First-principles data

Formula; Case; Theory; Remark; Result
α-cristobalite SiO2(101) at a surface fluorine coverage of 4.9 nm⁻²; Al atom (bonded to 2 C and Cl, and to F of the surface) of intact adsorbed AlMe2Cl, adsorption density 0.61 nm⁻²; r2SCAN ΔSCF on r2SCAN+rVV10 geometries; "its lab check passed, but had no case like this; its calibration, in a metal, may not carry over"; core-level Al 2p3/2 binding energy (from the vacuum level of the adsorbate-free surface, calibrated to one measured line) 79.68 eV
gas-phase reaction TaCl4(NEtMe) → TaHCl4 + MeN=CHMe; -; CCSD(T)//PBE0-D3(BJ); "not checked against measurements; the saddle lies below the separated products"; activation enthalpy at 298 K (one step) 158.5 kJ/mol